DFT results

H3OCl3 (space group Cm) was studied in PET-MAD, harmonic (on a structure that the potential relaxed and DFT didn't), where its lowest optical phonon at Γ (negative if imaginary) by a learned potential equals 76 cm⁻¹, its highest phonon at Γ without the LO shift by a learned potential equals 3186 cm⁻¹, its lowest phonon among the waves that double the cell (negative if imaginary) by a learned potential equals 28 cm⁻¹, its most imaginary phonon (negative, or 0 if there is none) by a learned potential equals 0 cm⁻¹, its top of the phonon spectrum by a learned potential equals 3209 cm⁻¹ and its mean phonon frequency by a learned potential equals 784 cm⁻¹.

CsGaGeTe4 (space group I-4) was studied in a learned potential, harmonic, on a structure that the potential relaxed and DFT didn't, where its lowest optical phonon at Γ (negative if imaginary) by a learned potential equals -15 cm⁻¹, its highest phonon at Γ without the LO shift by a learned potential equals 258 cm⁻¹, its lowest phonon among the waves that double the cell (negative if imaginary) by a learned potential equals -14 cm⁻¹, its most imaginary phonon (negative, or 0 if there is none) by a learned potential equals -15 cm⁻¹ and its top of the phonon spectrum by a learned potential equals 263 cm⁻¹.

Within a learned potential, harmonic, on a structure that the potential relaxed and DFT didn't, Ba3Ho4O9 (space group R32) is found to have a lowest optical phonon at Γ (negative if imaginary) by a learned potential of 17 cm⁻¹, a highest phonon at Γ without the LO shift by a learned potential of 677 cm⁻¹, a lowest phonon among the waves that double the cell (negative if imaginary) by a learned potential of -16 cm⁻¹, a most imaginary phonon (negative, or 0 if there is none) by a learned potential of -16 cm⁻¹ and a top of the phonon spectrum by a learned potential of 677 cm⁻¹.

CeYSc2O6 (space group Pmn21) was studied in PET-OMat, harmonic (on a structure that the potential relaxed and DFT didn't), where its lowest optical phonon at Γ (negative if imaginary) by a learned potential equals 85 cm⁻¹, its highest phonon at Γ without the LO shift by a learned potential equals 618 cm⁻¹, its lowest phonon among the waves that double the cell (negative if imaginary) by a learned potential equals 53 cm⁻¹, its most imaginary phonon (negative, or 0 if there is none) by a learned potential equals 0 cm⁻¹, its top of the phonon spectrum by a learned potential equals 624 cm⁻¹ and its mean phonon frequency by a learned potential equals 303 cm⁻¹.

Within a learned potential, harmonic, on a structure that the potential relaxed and DFT didn't, K4Li2Hg2S5 (space group Imm2) is found to have a lowest optical phonon at Γ (negative if imaginary) by a learned potential of -15 cm⁻¹, a highest phonon at Γ without the LO shift by a learned potential of 429 cm⁻¹, a lowest phonon among the waves that double the cell (negative if imaginary) by a learned potential of -21 cm⁻¹, a most imaginary phonon (negative, or 0 if there is none) by a learned potential of -21 cm⁻¹ and a top of the phonon spectrum by a learned potential of 439 cm⁻¹.